formula & space group & theory & bulk modulus [GPa] \\
\hline
Li$_{3}$BiMg$_{2}$O$_{6}$ & C2/m & r²SCAN+rVV10 & 107 \\
CsLa$_{2}$Te$_{3}$ & P$\bar{3}$m1 & r2SCAN meta-GGA & 33 \\
Cs$_{2}$SnS$_{3}$ & C2/m & r²SCAN+rVV10 & 17 \\
Ba$_{3}$MoO$_{6}$ & P2$_{1}$/c & r2SCAN meta-GGA & 103 \\
La3Ga3Mo2O12 & P1 & r2SCAN meta-GGA & 114 \\
AgIrO$_{2}$ & R$\bar{3}$m & r2SCAN meta-GGA & 168 \\
CaPbBi$_{2}$Te$_{5}$ & P3m1 & r2SCAN meta-GGA & 25 \\
Ti$_{8}$C$_{7}$ & P4$_{3}$32 & r2SCAN meta-GGA & 224 \\